1. SSeSn$_4$Te$_2$ [R3m], on the lattice of Pb4SSeTe2: DFT (PBEsol) lowest ω$_{opt}$(Γ) (< 0 if imaginary) -26.47 1/cm